DFT results

- MgTeS3 (P63): r²SCAN+rVV10 hydrostatic piezoelectric coefficient dh 19.8 pC/N, minimum principal converse piezoelectric coefficient d with the field along the polar axis 1.6 pC/N, maximum shear piezoelectric coefficient 19.6 pC/N, max. thickness-shear k² 6.0 %
- niobium oxytrifluoride (Cc): r2SCAN hydrostatic piezoelectric coefficient dh 15.6 pC/N, maximum shear piezoelectric coefficient 30.6 pC/N, max. thickness-shear k² 14.0 %
- WScMgLiN4 (Pc): r2SCAN hydrostatic piezoelectric coefficient dh 13.0 pC/N, maximum shear piezoelectric coefficient 34.0 pC/N, max. thickness-shear k² 25.4 %
- Al2MgSiN4 (P21): r2SCAN hydrostatic piezoelectric coefficient dh 0.9 pC/N, minimum principal converse piezoelectric coefficient d with the field along the polar axis -2.4 pC/N, maximum shear piezoelectric coefficient 6.7 pC/N, max. thickness-shear k² 7.0 %
- Ti2PbGeO6 (R3): r2SCAN hydrostatic piezoelectric coefficient dh 38.0 pC/N, minimum principal converse piezoelectric coefficient d with the field along the polar axis 0.0 pC/N, maximum shear piezoelectric coefficient 58.8 pC/N, max. thickness-shear k² 15.4 %
- TaAl2LiN4 (Pmn21): r2SCAN hydrostatic piezoelectric coefficient dh 3.1 pC/N, minimum principal converse piezoelectric coefficient d with the field along the polar axis -3.4 pC/N, maximum shear piezoelectric coefficient 10.2 pC/N, max. thickness-shear k² 7.6 %
- NaFe3S2O14H6 (C2): PBEsol+U hydrostatic piezoelectric coefficient dh 4.0 pC/N, minimum principal converse piezoelectric coefficient d with the field along the polar axis -0.3 pC/N, max. thickness-shear k² 0.3 %
- ordered CuBSe0.5S1.5 (C2): r2SCAN hydrostatic piezoelectric coefficient dh 0.2 pC/N, minimum principal converse piezoelectric coefficient d with the field along the polar axis -0.5 pC/N, maximum shear piezoelectric coefficient 2.4 pC/N, max. thickness-shear k² 0.3 %, figure of merit for sensing in a substrate-clamped film 2.6 GV/m
- TaGa2LiN4 (Pc): r2SCAN hydrostatic piezoelectric coefficient dh 1.4 pC/N, maximum shear piezoelectric coefficient 7.0 pC/N, max. thickness-shear k² 3.6 %
- MoBa2O5 (P212121): r2SCAN hydrostatic piezoelectric coefficient dh 0.0 pC/N, maximum shear piezoelectric coefficient 2.9 pC/N, max. thickness-shear k² 0.1 %
- barium sulfite (R3m): r2SCAN hydrostatic piezoelectric coefficient dh 21.8 pC/N, minimum principal converse piezoelectric coefficient d with the field along the polar axis -6.7 pC/N, maximum shear piezoelectric coefficient 31.8 pC/N, max. thickness-shear k² 11.1 %
- Al2AcN3 (Cmc21): r2SCAN hydrostatic piezoelectric coefficient dh 3.4 pC/N, minimum principal converse piezoelectric coefficient d with the field along the polar axis 0.2 pC/N, maximum shear piezoelectric coefficient 15.5 pC/N, max. thickness-shear k² 8.7 %
- aluminum nitride (Pmn21): r2SCAN hydrostatic piezoelectric coefficient dh 0.5 pC/N, minimum principal converse piezoelectric coefficient d with the field along the polar axis -1.1 pC/N, maximum shear piezoelectric coefficient 3.0 pC/N, max. thickness-shear k² 1.5 %
- sodium iodate (R3c): r2SCAN hydrostatic piezoelectric coefficient dh 16.7 pC/N, minimum principal converse piezoelectric coefficient d with the field along the polar axis -3.8 pC/N, maximum shear piezoelectric coefficient 24.3 pC/N, max. thickness-shear k² 13.1 %
- AlTi3Si3O12N (R3): r2SCAN hydrostatic piezoelectric coefficient dh 3.5 pC/N, minimum principal converse piezoelectric coefficient d with the field along the polar axis 0.2 pC/N, maximum shear piezoelectric coefficient 2.7 pC/N, max. thickness-shear k² 0.6 %
- AlZnNaS3 (Pmn21): r2SCAN hydrostatic piezoelectric coefficient dh 1.7 pC/N, minimum principal converse piezoelectric coefficient d with the field along the polar axis -4.7 pC/N, maximum shear piezoelectric coefficient 11.9 pC/N, max. thickness-shear k² 4.9 %, figure of merit for sensing in a substrate-clamped film 5.7 GV/m